Calculations on orthorhombic ScNiAg3Bi3 (Amm2) with r²SCAN+rVV10 yield a net spin moment of 0.00 μ_B/atom. With r²SCANh, we obtain for NaAgAl2S4 (Pc) a net spin moment of 0.00 μ_B/atom. Calculations on Hf7Co6Cu2Sb8 (Imm2) with r2SCAN yield a net spin moment of 0.00 μ_B/atom. Calculations on orthorhombic Ti3Si7 (Cmcm) with r2SCAN yield a net spin moment of 0.00 μ_B/atom. Calculations on Sc2Fe2Ge2C (C2/m) with r2SCAN yield a net spin moment of 0.00 μ_B/atom. Calculations on monoclinic Ti2SnO5 (C2/m) with r²SCAN+rVV10 yield a net spin moment of 0.00 μ_B/atom. Calculations on La2PdIrO6 (C2/m) with r2SCAN yield a net spin moment of 0.00 μ_B/atom. With r²SCAN+U+rVV10, we obtain for orthorhombic CrVF7 (C2221) a net spin moment of 0.00 μ_B/atom. Calculations on SrCo2GeO6 (P-1) with r²SCAN+U yield a net spin moment of 0.00 μ_B/atom. Calculations on triclinic Ge3MoN4 (P-1) with r2SCAN yield a net spin moment of 0.00 μ_B/atom. With r²SCAN+rVV10, we obtain for monoclinic ZnRh2SnO6 (P21) a net spin moment of 0.00 μ_B/atom. With r2SCAN, we obtain for trigonal BaSrZrO4 (P-31m) a net spin moment of 0.00 μ_B/atom. Calculations on Sr2MgWO6 (I4/m) with r2SCAN yield a net spin moment of 0.00 μ_B/atom. Calculations on orthorhombic Zr2Ge3 (Pmmn) with r2SCAN yield a net spin moment of 0.00 μ_B/atom. Calculations on rhombohedral Be7BP3 (R3m) with r2SCAN yield a net spin moment of 0.00 μ_B/atom. With r²SCAN+rVV10, we obtain for orthorhombic MgAl2Se4 (Pnma) a net spin moment of 0.00 μ_B/atom. Calculations on cubic Pa3N4 (I-43d) with r2SCAN (remark: the magnetic order is undecided) yield a net spin moment of 0.00 μ_B/atom. With r²SCANh, we obtain for monoclinic K8CaSc6GeS16 (P2/m) a net spin moment of 0.00 μ_B/atom. With r²SCAN0, we obtain for AlPO4 (P21) a net spin moment of 0.00 μ_B/atom. Calculations on Y2GeTe4 (R-3m) with r²SCAN+rVV10 yield a net spin moment of 0.00 μ_B/atom. Calculations on monoclinic FePd3Ge4 (Pm) with PBEsol (remark: the magnetic order is undecided) yield a net spin moment of 0.00 μ_B/atom. Calculations on hexagonal Mn2SbAs (P-6m2) with r2SCAN yield a net spin moment of 1.87 μ_B/atom. Calculations on Co3Rh5 (P63/mmc) with r2SCAN yield a net spin moment of 0.00 μ_B/atom. With r2SCAN, we obtain for monoclinic SiP2N4S (P21) a net spin moment of 0.00 μ_B/atom.